crystal; case; theory; result
third intermediate of the wet etch of ZrO₂ by aqueous H₃PO₄, for cleavage of the Zr-O bond of the cluster Zr(OH)₃-OZr(OH)₃; "no further explicit waters, etchant at 1 mol/L, a path on which the metal first binds the new group; at this point: with the bond whole and a new group other than water on the metal"; B3LYP-D4/C-PCM; Zr-O bond distance (bond to the leaving group) 2.293 angstrom
first transition state in the aqueous cleavage of the Zr-O bond of Zr(OH)3-OZr(OH)3 (a cluster model of ZrO2) by NH2OH (by its O); "3 further explicit waters, etchant at 1 mol/L, a path on which the metal first binds the new group; at this point: Zr-O forms and H transfer"; B3LYP-D4/C-PCM; "Zr-O bond distance (bond to the leaving group) 2.145 angstrom; imaginary frequency (absolute value) 116 1/cm; length of the forming Zr–O bond 3.071 angstrom; bond angle between the attacking and departing groups 73 degrees"